{"formula": "ordered Hg0.2Zn0.5Cd0.3S0.2Te0.8", "sg": "P1, triclinic", "xc": "Stillinger-Weber (force field)", "shear modulus (Hill average) [GPa]": 22.60, "Young's modulus (Hill average) [GPa]": 59.85, "highest zone-centre vibration of the computed cell [cm⁻¹]": 409.4, "energy of mixing from HgZn4STe4 and HgCd4STe4 in the I-4 structure [meV/atom]": 5.489, "Poisson's ratio (Hill average)": 0.324, "longitudinal speed of sound in a polycrystal [km/s]": 3.755}
{"formula": "Co2 Cu1 Ti2", "sg": "P4/mbm, tetragonal", "xc": "PET-OMat-S (machine-learned potential)", "shear modulus (Hill average) [GPa]": 52.54, "Young's modulus (Hill average) [GPa]": 141.5, "elastic constant C11 [GPa]": 206.5, "elastic constant C12 [GPa]": 128.1, "elastic constant C13 [GPa]": 122.7, "elastic constant C33 [GPa]": 221.7}
{"formula": "Hg1 Ni5", "sg": "Cmmm, orthorhombic", "xc": "SevenNet-0 (machine-learned potential)", "shear modulus (Hill average) [GPa]": 38.61, "Young's modulus (Hill average) [GPa]": 106.7, "Poisson's ratio (Hill average)": 0.382, "longitudinal speed of sound in a polycrystal [km/s]": 4.287, "transverse speed of sound in a polycrystal [km/s]": 1.874, "elastic Debye temperature [K]": 271.9}
{"formula": "Ag1 Cu3 Mo2 Pd10", "sg": "Amm2, orthorhombic", "xc": "MACE-MPA-0 (machine-learned potential)", "shear modulus (Hill average) [GPa]": 67.57, "Young's modulus (Hill average) [GPa]": 178.3, "highest zone-centre vibration of the computed cell [cm⁻¹]": 225.6, "energy of mixing from MoPd5Ag2 and MoPd5Cu2 in the I4/mmm structure [meV/atom]": 15.84, "Poisson's ratio (Hill average)": 0.319, "longitudinal speed of sound in a polycrystal [km/s]": 4.843}
{"formula": "Hg1 S2 Tl4", "sg": "P-1, triclinic", "xc": "GGA-PBEsol", "remark": "doubtful: it relaxed to a cell whose proportions differ from the given one's by over 8%", "shear modulus (Hill average) [GPa]": 6.30, "Young's modulus (Hill average) [GPa]": 16.29, "Poisson's ratio (Hill average)": 0.293, "longitudinal speed of sound in a polycrystal [km/s]": 1.600, "transverse speed of sound in a polycrystal [km/s]": 0.866, "elastic Debye temperature [K]": 92.01}
{"formula": "Cu8SnGe", "sg": "P422", "xc": "r²SCAN", "remark": "doubtful", "shear modulus (Hill average) [GPa]": 26.59, "Poisson's ratio (Hill average)": 0.397, "longitudinal speed of sound in a polycrystal [km/s]": 4.343, "transverse speed of sound in a polycrystal [km/s]": 1.794, "elastic Debye temperature [K]": 250.4}
{"formula": "F3 K3 Mo1 O3", "sg": "R3, rhombohedral", "xc": "MACE-MPA-0 (machine-learned potential)", "shear modulus (Hill average) [GPa]": 13.78, "Young's modulus (Hill average) [GPa]": 34.79, "elastic constant C11 [GPa]": 48.25, "elastic constant C12 [GPa]": 19.82, "elastic constant C13 [GPa]": 14.26, "elastic constant C33 [GPa]": 32.46}
{"formula": "Cu1 Si2 Ti2", "sg": "C2/m, monoclinic", "xc": "PET-OMat-S (machine-learned potential)", "shear modulus (Hill average) [GPa]": 84.22, "Young's modulus (Hill average) [GPa]": 212.1, "highest zone-centre vibration of the computed cell [cm⁻¹]": 448.4, "Poisson's ratio (Hill average)": 0.259, "longitudinal speed of sound in a polycrystal [km/s]": 7.211, "transverse speed of sound in a polycrystal [km/s]": 4.111}
{"formula": "ordered Cs1.5Rb0.5NaAs", "sg": "P3m1, trigonal", "xc": "MACE-MPA-0 (machine-learned potential)", "shear modulus (Hill average) [GPa]": 4.97, "Young's modulus (Hill average) [GPa]": 12.40, "highest zone-centre vibration of the computed cell [cm⁻¹]": 140.7, "energy of mixing from Rb2NaAs and Cs2NaAs in the P63/mmc structure [meV/atom]": 4.092, "Poisson's ratio (Hill average)": 0.246, "longitudinal speed of sound in a polycrystal [km/s]": 2.113}
{"formula": "Ta2Co2AlSb", "sg": "I-42d", "xc": "SevenNet-l3i5 (machine-learned potential)", "shear modulus (Hill average) [GPa]": 46.13, "Young's modulus (Hill average) [GPa]": 125.6, "elastic constant C11 [GPa]": 234.7, "elastic constant C12 [GPa]": 108.4, "elastic constant C13 [GPa]": 110.4, "elastic constant C33 [GPa]": 234.2}
{"formula": "Au2 C3 S2 Se1", "sg": "P-1, triclinic", "xc": "PET-OMAD-S (machine-learned potential)", "shear modulus (Hill average) [GPa]": 11.68, "Young's modulus (Hill average) [GPa]": 29.95, "highest zone-centre vibration of the computed cell [cm⁻¹]": 1480, "Poisson's ratio (Hill average)": 0.282, "longitudinal speed of sound in a polycrystal [km/s]": 2.415, "transverse speed of sound in a polycrystal [km/s]": 1.331}
{"formula": "Ag1 Te8 V4", "sg": "F-43m, cubic", "xc": "MACE-MPA-0 (machine-learned potential)", "shear modulus (Hill average) [GPa]": 19.07, "Young's modulus (Hill average) [GPa]": 49.82, "elastic constant C11 [GPa]": 62.57, "elastic constant C12 [GPa]": 32.97, "elastic constant C44 [GPa]": 22.60, "Poisson's ratio (Hill average)": 0.306}
{"formula": "Ag5 Al7 Cu2", "sg": "P-6m2, hexagonal", "xc": "PET-OMAD-S (machine-learned potential)", "shear modulus (Hill average) [GPa]": 41.55, "Young's modulus (Hill average) [GPa]": 110.9, "elastic constant C11 [GPa]": 160.7, "elastic constant C12 [GPa]": 87.97, "elastic constant C13 [GPa]": 81.50, "elastic constant C33 [GPa]": 181.6}
{"formula": "Ta3WRu2", "sg": "Imma", "xc": "PET-OMAD-S (machine-learned potential)", "shear modulus (Hill average) [GPa]": 97.22, "Young's modulus (Hill average) [GPa]": 258.3, "Poisson's ratio (Hill average)": 0.328, "longitudinal speed of sound in a polycrystal [km/s]": 4.839, "transverse speed of sound in a polycrystal [km/s]": 2.447, "elastic Debye temperature [K]": 325.2}
{"formula": "CaFePN", "sg": "P4/nmm", "xc": "MACE-MPA-0 (machine-learned potential)", "shear modulus (Hill average) [GPa]": 81.19, "Young's modulus (Hill average) [GPa]": 206.6, "elastic constant C11 [GPa]": 220.5, "elastic constant C12 [GPa]": 105.6, "elastic constant C13 [GPa]": 99.06, "elastic constant C33 [GPa]": 333.3}
{"formula": "TaTi2Mo5", "sg": "P42/mmc", "xc": "EAM (force field)", "shear modulus (Hill average) [GPa]": 94.71, "Young's modulus (Hill average) [GPa]": 246.8, "elastic constant C11 [GPa]": 322.0, "elastic constant C12 [GPa]": 152.2, "elastic constant C13 [GPa]": 154.2, "elastic constant C33 [GPa]": 314.7}
{"formula": "ordered WS1.5Te0.5", "sg": "C2/m, monoclinic", "xc": "PET-MAD-S 1.6+D3(BJ) (machine-learned potential)", "shear modulus (Hill average) [GPa]": 31.68, "Young's modulus (Hill average) [GPa]": 78.58, "Poisson's ratio (Hill average)": 0.240}
{"formula": "ordered Cd0.2Zn0.8S0.6Te0.4", "sg": "Imm2, orthorhombic", "xc": "MACE-MPA-0+D3(BJ) (machine-learned potential)", "shear modulus (Hill average) [GPa]": 17.91, "Young's modulus (Hill average) [GPa]": 48.88, "Poisson's ratio (Hill average)": 0.364, "longitudinal speed of sound in a polycrystal [km/s]": 4.077, "transverse speed of sound in a polycrystal [km/s]": 1.883, "elastic Debye temperature [K]": 219.4}
{"formula": "In1 Pd7 Sb2", "sg": "I4/mmm, tetragonal", "xc": "PET-MAD-S 1.6 (machine-learned potential)", "shear modulus (Hill average) [GPa]": 36.65, "Young's modulus (Hill average) [GPa]": 100.2, "elastic constant C11 [GPa]": 152.6, "elastic constant C12 [GPa]": 107.0, "elastic constant C13 [GPa]": 115.9, "elastic constant C33 [GPa]": 154.1}
{"formula": "ordered Mg0.375Cd0.125Zn0.5O", "sg": "C2, monoclinic", "xc": "GGA-PBEsol", "shear modulus (Hill average) [GPa]": 31.21, "Young's modulus (Hill average) [GPa]": 86.03, "Poisson's ratio (Hill average)": 0.378}
{"formula": "Mg2SiGeO6", "sg": "C2/m", "xc": "MACE-MPA-0 (machine-learned potential)", "shear modulus (Hill average) [GPa]": 78.32, "Young's modulus (Hill average) [GPa]": 205.7, "highest zone-centre vibration of the computed cell [cm⁻¹]": 749.1, "energy of mixing from MgSiO3 and MgGeO3 in the Cmcm structure [meV/atom]": 5.253, "Poisson's ratio (Hill average)": 0.313, "longitudinal speed of sound in a polycrystal [km/s]": 7.940}
{"formula": "Ti3Co5Al2", "sg": "P4/mmm", "xc": "SevenNet-0 (machine-learned potential)", "shear modulus (Hill average) [GPa]": 55.17, "Young's modulus (Hill average) [GPa]": 148.5, "elastic constant C11 [GPa]": 215.3, "elastic constant C12 [GPa]": 156.2, "elastic constant C13 [GPa]": 129.0, "elastic constant C33 [GPa]": 193.7}
{"formula": "SrIn2SnO6", "sg": "R-3", "xc": "GGA-PBEsol", "shear modulus (Hill average) [GPa]": 48.46, "Young's modulus (Hill average) [GPa]": 123.8, "elastic constant C11 [GPa]": 226.3, "elastic constant C12 [GPa]": 85.05, "elastic constant C13 [GPa]": 39.76}
{"formula": "Mo2TaNbAs6", "sg": "Cm", "xc": "MACE-MPA-0 (machine-learned potential)", "shear modulus (Hill average) [GPa]": 71.37, "Young's modulus (Hill average) [GPa]": 179.7, "highest zone-centre vibration of the computed cell [cm⁻¹]": 262.1, "energy of mixing from MoNbAs3 and MoTaAs3 in the C2/m structure [meV/atom]": 1.364, "Poisson's ratio (Hill average)": 0.259, "longitudinal speed of sound in a polycrystal [km/s]": 5.137}
{"formula": "In2 N4 Sc1 Y1", "sg": "I-4m2, tetragonal", "xc": "GGA-PBEsol", "shear modulus (Hill average) [GPa]": 101.8, "Young's modulus (Hill average) [GPa]": 256.7, "elastic constant C11 [GPa]": 284.9, "elastic constant C12 [GPa]": 104.1, "elastic constant C13 [GPa]": 132.3}
{"formula": "Co5Pd2", "sg": "C2/m", "xc": "PET-OMat-S (machine-learned potential)", "shear modulus (Hill average) [GPa]": 75.59, "Young's modulus (Hill average) [GPa]": 196.0, "Poisson's ratio (Hill average)": 0.296, "longitudinal speed of sound in a polycrystal [km/s]": 5.158, "transverse speed of sound in a polycrystal [km/s]": 2.775, "elastic Debye temperature [K]": 400.0}
{"formula": "ordered Hf1.25Zr0.75N2O", "sg": "Imm2, orthorhombic", "xc": "MACE-MPA-0+D3(BJ) (machine-learned potential)", "shear modulus (Hill average) [GPa]": 30.21, "Young's modulus (Hill average) [GPa]": 84.21, "highest zone-centre vibration of the computed cell [cm⁻¹]": 753.1, "energy of mixing from Hf2N2O and Zr2N2O in the I4/mmm structure [meV/atom]": -7.317, "Poisson's ratio (Hill average)": 0.394, "longitudinal speed of sound in a polycrystal [km/s]": 5.198}
{"formula": "C4 N1 Ti3 Zr2", "sg": "Immm, orthorhombic", "xc": "PET-OMat-S (machine-learned potential)", "shear modulus (Hill average) [GPa]": 158.3, "Young's modulus (Hill average) [GPa]": 388.1, "highest zone-centre vibration of the computed cell [cm⁻¹]": 629.3, "energy of mixing from Ti5C4N and Zr5C4N in the Immm structure [meV/atom]": 62.35, "Poisson's ratio (Hill average)": 0.226, "longitudinal speed of sound in a polycrystal [km/s]": 8.839}
{"formula": "Cu7 Pd5", "sg": "C2/m, monoclinic", "xc": "PET-OMAD-S (machine-learned potential)", "shear modulus (Hill average) [GPa]": 50.18, "Young's modulus (Hill average) [GPa]": 137.0, "Poisson's ratio (Hill average)": 0.365}
{"formula": "Mo2 Pt12 W1", "sg": "I4/m, tetragonal", "xc": "PET-MAD-S 1.6 (machine-learned potential)", "shear modulus (Hill average) [GPa]": 108.8, "Young's modulus (Hill average) [GPa]": 285.0, "elastic constant C11 [GPa]": 372.8, "elastic constant C12 [GPa]": 175.6, "elastic constant C13 [GPa]": 199.1, "elastic constant C33 [GPa]": 353.8}
{"formula": "CsAgTeS3", "sg": "P21/c", "xc": "GGA-PBEsol", "shear modulus (Hill average) [GPa]": 10.80, "Young's modulus (Hill average) [GPa]": 26.96, "Poisson's ratio (Hill average)": 0.248, "longitudinal speed of sound in a polycrystal [km/s]": 2.664, "transverse speed of sound in a polycrystal [km/s]": 1.543}
{"formula": "ScAgTe2O8", "sg": "Cmmm", "xc": "GGA-PBEsol", "shear modulus (Hill average) [GPa]": 51.22, "Young's modulus (Hill average) [GPa]": 137.5, "Poisson's ratio (Hill average)": 0.342, "longitudinal speed of sound in a polycrystal [km/s]": 6.020, "transverse speed of sound in a polycrystal [km/s]": 2.948, "elastic Debye temperature [K]": 423.8}